Task: estimate the HSE result for a (112̄0)-oriented surface of rhombohedral ordered Ga₀.₈Al₀.₂P₀.₄As₀.₆ in R3m (7.8 Å thick).
Answer: IP 5.57 eV

Task: estimate the GGA-PBEsol result for the (111) surface of L12 TaCo3 in Pm-3m (10.4 Å film).
Answer: vacuum work function 5.03 eV